Computed values

When As on N's site next to interstitial H in wurtzite GaN (P63mc) (charge 0, spin 1/2, about Cs symmetry, nucleus: Ga with 1 H at 1.82 Å and 3 N at 1.96 to 1.97 Å, with the most spin) is calculated with PBEsol on HSE06 geometries (remark: this charge is never the stable one; the isotropic part lacks core polarization), the ⁶⁹Ga isotropic hyperfine coupling is 1997 MHz and the b(⁶⁹Ga) (axial hf term, A∥ = a + 2b) is 78.5 MHz.